{"formula": "HfWS3Se", "sg": "#156", "xc": "LDA", "density of states within about 0.2 eV of the Fermi level [states/eV per atom]": 0.165}
{"formula": "Zn4SSe2Te", "sg": "P3m1", "xc": "PBEsol", "shear modulus (Hill average) [GPa]": 27.52, "Young's modulus (Hill average) [GPa]": 71.96, "elastic constant C11 [GPa]": 100.8, "elastic constant C12 [GPa]": 46.04, "elastic constant C13 [GPa]": 36.21}
{"formula": "AlNiWRu", "sg": "#216", "case": "on the lattice of RuCoNiAl", "xc": "WC", "density of states within about 0.2 eV of the Fermi level [states/eV per atom]": 0.667, "mean Fermi velocity [10⁵ m/s]": 3.249, "largest spin moment on one atom [μB]": 0.000}
{"formula": "PbGa2", "sg": "#227", "xc": "LDA", "formation energy [eV/atom]": 0.05}